{"compound": "Li16Sb2N8O", "space_group": "R-3", "method": "DFT-PBE", "hole effective mass (harmonic mean over directions) [m₀]": 0.832}